Computed values

crystal  case  method  intrinsic atomic orbital charge on Bi [e]  intrinsic atomic orbital charge on the C2H6NO ligand [e]  intrinsic atomic orbital charge on the C2H8NO ligand [e]  mean intrinsic atomic orbital charge per water ligand [e]  intrinsic atomic orbital charge on the most positive H [e]
[Bi(C2H6NO)(C2H8NO)(H2O)4]³⁺ complex in water  distorted pentagonal bipyramidal, singlet, ligand bound by 1 alcohol O, 1 alcohol OH and 1 amine N, protonated at amine N and coordinated alcohol O; ligand, in any protonation state: ethanolamine  ωB97M-V/SMD//B3LYP-D4 with no outer waters  1.73  -0.19  0.98  0.12  0.434